DFT results

With r²SCAN, we obtain for CoNZr2 (space group Cmcm) a mean Bader basin volume (Zr) of 13.5 Å³, a mean Bader basin volume (Co) of 17.2 Å³ and a mean Bader basin volume (N) of 13.3 Å³.

Calculations on Ca2Rh4Sn3 (space group Cmce) with r²SCAN yield a mean Bader basin volume (Ca) of 13.5 Å³, a mean Bader basin volume (Rh) of 22.2 Å³ and a mean Bader basin volume (Sn) of 20.4 Å³.

With r2SCAN+U, we obtain for AuCu3F8 (space group P-1) a mean Bader basin volume (Cu) of 9.7 Å³, a mean Bader basin volume (Au) of 19.6 Å³ and a mean Bader basin volume (F) of 13.7 Å³.

Calculations on Cr4NbSn (space group F-43m) with r²SCAN yield a mean Bader basin volume (Nb) of 15.0 Å³, a mean Bader basin volume (Cr) of 12.4 Å³ and a mean Bader basin volume (Sn) of 18.4 Å³.

Calculations on Fe8NiY3 (space group R-3m) with r²SCAN yield a mean Bader basin volume (Y) of 15.1 Å³, a mean Bader basin volume (Fe) of 15.6 Å³ and a mean Bader basin volume (Ni) of 17.4 Å³.

Calculations on As2Ca (space group Cmcm) with r²SCAN yield a mean Bader basin volume (Ca) of 13.5 Å³ and a mean Bader basin volume (As) of 26.9 Å³.

Calculations on H4LaN12P6 (space group Aem2) with r²SCAN yield a mean Bader basin volume (La) of 25.2 Å³, a mean Bader basin volume (P) of 3.4 Å³, a mean Bader basin volume (N) of 15.8 Å³ and a mean Bader basin volume (H) of 3.0 Å³.

Calculations on NiFe(PO4)2 (space group P21/m) with r2SCAN+U yield a mean Bader basin volume (Ni) of 8.2 Å³, a mean Bader basin volume (Fe) of 7.7 Å³, a mean Bader basin volume (P) of 2.8 Å³ and a mean Bader basin volume (O) of 13.8 Å³.

Calculations on Ag2BaF8Zn (space group P-1) with r²SCAN yield a mean Bader basin volume (Ag) of 16.9 Å³, a mean Bader basin volume (Ba) of 24.5 Å³, a mean Bader basin volume (Zn) of 8.8 Å³ and a mean Bader basin volume (F) of 14.3 Å³.

Calculations on Ag3Ga7Zn (space group C2/m) with r²SCAN yield a mean Bader basin volume (Ag) of 19.7 Å³, a mean Bader basin volume (Zn) of 15.8 Å³ and a mean Bader basin volume (Ga) of 18.2 Å³.

Calculations on CeCs2LaS4 (space group P-3m1) with r2SCAN+rVV10 yield a mean Bader basin volume (Cs) of 37.5 Å³, a mean Bader basin volume (La) of 21.5 Å³, a mean Bader basin volume (Ce) of 21.0 Å³ and a mean Bader basin volume (S) of 34.3 Å³.

Calculations on BiInMnO6 (space group P-31c) with r2SCAN+U yield a mean Bader basin volume (Bi) of 12.5 Å³, a mean Bader basin volume (Mn) of 6.6 Å³, a mean Bader basin volume (In) of 12.0 Å³ and a mean Bader basin volume (O) of 12.6 Å³.

With r²SCAN, we obtain for Sc4ZrAl5 (space group P4/mmm) a mean Bader basin volume (Sc) of 12.6 Å³, a mean Bader basin volume (Zr) of 18.4 Å³ and a mean Bader basin volume (Al) of 24.6 Å³.

Calculations on Al3Ca2Pt (space group R-3m) with r²SCAN yield a mean Bader basin volume (Ca) of 13.7 Å³, a mean Bader basin volume (Pt) of 34.1 Å³ and a mean Bader basin volume (Al) of 18.9 Å³.

Calculations on NpOCl (space group R-3m) with r2SCAN+rVV10 yield a mean Bader basin volume (Np) of 19.3 Å³, a mean Bader basin volume (O) of 13.4 Å³ and a mean Bader basin volume (Cl) of 30.3 Å³.

Calculations on Cd2GaMg6 (space group P-62m) with r²SCAN yield a mean Bader basin volume (Mg) of 8.4 Å³, a mean Bader basin volume (Cd) of 46.4 Å³ and a mean Bader basin volume (Ga) of 44.7 Å³.

Calculations on CuGaMnZn (space group Pmmm) with r²SCAN yield a mean Bader basin volume (Mn) of 12.1 Å³, a mean Bader basin volume (Cu) of 13.5 Å³, a mean Bader basin volume (Zn) of 13.2 Å³ and a mean Bader basin volume (Ga) of 15.0 Å³.

Calculations on Ag3Br3Cl2 (space group Cm) with r2SCAN+rVV10 yield a mean Bader basin volume (Ag) of 18.3 Å³, a mean Bader basin volume (Br) of 31.7 Å³ and a mean Bader basin volume (Cl) of 28.2 Å³.

Calculations on Pb2TiO4 (space group Pnma) with r²SCAN yield a mean Bader basin volume (Pb) of 23.4 Å³, a mean Bader basin volume (Ti) of 8.8 Å³ and a mean Bader basin volume (O) of 17.2 Å³.

With r2SCAN+U, we obtain for CrH6K3O6 (space group R-3c) a mean Bader basin volume (K) of 19.0 Å³, a mean Bader basin volume (Cr) of 7.9 Å³, a mean Bader basin volume (O) of 16.2 Å³ and a mean Bader basin volume (H) of 3.2 Å³.

Calculations on Hf2AuN (space group Cmcm) with r²SCAN yield a mean Bader basin volume (Hf) of 13.5 Å³, a mean Bader basin volume (Au) of 23.2 Å³ and a mean Bader basin volume (N) of 11.8 Å³.

With r2SCAN+rVV10, we obtain for KGd2CuSe4 (space group Cmcm) a mean Bader basin volume (K) of 20.4 Å³, a mean Bader basin volume (Gd) of 17.4 Å³, a mean Bader basin volume (Cu) of 14.7 Å³ and a mean Bader basin volume (Se) of 34.0 Å³.

With r²SCAN, we obtain for AgCu6Ga6 (space group Immm) a mean Bader basin volume (Cu) of 12.7 Å³, a mean Bader basin volume (Ag) of 18.1 Å³ and a mean Bader basin volume (Ga) of 14.7 Å³.

Calculations on BaAgSe2 (space group P4/mmm) with r2SCAN+rVV10 yield a mean Bader basin volume (Ag) of 24.1 Å³, a mean Bader basin volume (Ba) of 27.1 Å³ and a mean Bader basin volume (Se) of 32.3 Å³.